Computed values

At the r²SCAN level, an O atom (bonded to 2 In and 1 Zn; 3.02 Å from the defect) at an O vacancy holding two H (charge 0; as two H on metals; the missing O was bonded to 2 Ga and 1 Zn; nearest metals Ga at 1.9 Å, Zn at 2.1 Å, Ga at 2.2 Å, In at 3.4 Å and Ga at 3.7 Å) in amorphous InGaZnO4 of low density (5.24 g/cm³) (remark: not checked against measurements; a learned potential made the glass; with the core hole its sign may differ) shows an initial-state O 1s binding-energy shift (relative to its element's mean in the defect-free film) of -0.59 eV and an initial-state O 1s binding-energy shift (relative to the same atom without the defect) of 0.03 eV.